Computed values

rhombohedral MnGeTe3 (R-3), ultrathin sheet, 1-layer slab
functional: DFT-LDA
net moment: 0.8 μB/atom

orthorhombic Ti3CoSi2(100) (Pnnm), 12.6 Å thick layer
functional: r2SCAN meta-GGA
net moment: 0.2 μB/atom

cubic Co4InS8(001) (F-43m), 4.8 Å thick layer
functional: DFT (PBEsol)
net moment: 0.2 μB/atom

monoclinic Tl2ReCl2Br4(001) (C2/m), 5.9 Å thick layer
functional: HSE06 hybrid DFT
remark: not the ground state
net moment: 0.3 μB/atom